Computed values

crystal, space group, case, method, result
GaAl2Bi3, P3m1, same cell size and shape as GaAl2Sb3, PET-MAD-S 1.6 (machine-learned potential), shear modulus (Hill average) 24.05 GPa; Young's modulus (Hill average) 64.24 GPa; elastic constant C11 104.3 GPa; elastic constant C12 48.95 GPa; elastic constant C13 42.13 GPa; elastic constant C33 110.9 GPa
Ga3AlSb3As, Amm2, -, MACE-MPA-0 (machine-learned potential), lowest optical phonon at the zone centre (negative if imaginary) 46.52 cm⁻¹